Simulation summary

Within r2SCAN+rVV10, a free-standing (100) film of 6 cation layers cut from brookite (Pbca) TiO2 (indexed on a 9.2 × 5.4 × 5.1 Å cell, bare) (remark: the same calculation in HSE06 missed its lab check; the k-mesh can miss a band edge) is found to have an ionisation potential from the bulk valence band maximum averaged over the two faces of 8.01 eV.

a free-standing (201) film of 7 cation layers cut from antipolar orthorhombic (Pbca) Hf0.5Zr0.5O2 (indexed on a 10.0 × 5.2 × 5.1 Å cell, Hf and Zr in alternate planes, bare) was studied in one-shot HSE06 on r2SCAN+rVV10 orbitals and geometries (remark: not checked against measurements; the k-mesh can miss a band edge), where its IP (surface with the higher vacuum level) equals 6.82 eV, its IE (lower-E_vac face) equals 6.78 eV, its higher-vacuum-level-side electron affinity equals 1.49 eV, its E_vac − E_CBM on the side where the vacuum level is lower equals 1.45 eV and its computed electronic band gap (counting any surface states) equals 5.3 eV.

a free-standing (111) film of 5 cation layers cut from polar orthorhombic (Pca21) ZrO2 (polar axis c, with 4 × (O replaced by NH) on each face per 46 Å² cell) was studied in one-shot HSE06 on r2SCAN+rVV10 orbitals and geometries (remark: not checked against measurements; sensitive to the arrangement of H; the k-mesh can miss a band edge), where its ionization energy at the positive polar face equals 4.65 eV, its ionisation energy at the polarisation's negative face equals 5.92 eV, its χ (P⁺ surface) equals 0.80 eV, its χ (P⁻ surface) equals 2.08 eV and its computed electronic band gap (counting any surface states) equals 3.9 eV.

Within one-shot HSE06 on r2SCAN+rVV10 orbitals and geometries, a free-standing (101) slab of polar orthorhombic (Pca21) HfO2 with 8 cation layers (polar axis c, with 1 × (O replaced by NH) on each face per 36 Å² cell) (remark: this method missed its lab check; it may have no barrier to the lower form; sensitive to the arrangement of H; only metastable; the k-mesh can miss a band edge) is found to have a bulk-referenced ionization potential of the positively polarized surface of 6.09 eV and an ionisation energy I from bulk Ev at the surface with negative bound charge of 7.96 eV.

a free-standing wurtzite (P6_3mc) ZnO(10-10) slab with 5 cation layers (bare) was studied in one-shot HSE06 on r2SCAN+rVV10 orbitals and geometries (remark: not checked against measurements; the k-mesh can miss a band edge), where its two-surface average ionization energy (IE) equals 7.00 eV, its average electron affinity (EA) of the top and bottom surfaces equals 4.50 eV and its computed electronic band gap (counting any surface states) equals 2.5 eV.

Within one-shot HSE06 on r2SCAN+rVV10 orbitals and geometries, a free-standing (001) film of 6 cation layers cut from θ (C2/m) Al2O3 (indexed on a 11.8 × 2.9 × 5.6 Å cell, 2×1 cell, with 2 × (O replaced by NH) on each face per 34 Å² cell) (remark: this method missed its lab check; sensitive to the arrangement of H; the k-mesh can miss a band edge) is found to have an ionisation potential from the bulk valence band maximum averaged over the two faces of 7.72 eV.

Within r2SCAN+rVV10, an isolated SnO2(100) slab of 10 cation planes built from the α-PbO2-like Pbcn phase (indexed on a 4.7 × 5.7 × 5.2 Å cell, bare) (remark: the same calculation in HSE06 missed its lab check; the k-mesh can miss a band edge) is found to have an ionisation potential from the bulk valence band maximum averaged over the two faces of 8.89 eV.

a free-standing (0001) film of 4 cation layers cut from hexagonal (P-3m1) La2O3 (indexed on a 3.9 × 3.9 × 6.1 Å cell, in-plane lattice relaxed, with areas as cut, bare) was studied in HSE06 on r2SCAN+rVV10 geometries (remark: this method missed its lab check; the k-mesh can miss a band edge), where its ionisation potential from the bulk valence band maximum averaged over the two faces equals 6.42 eV.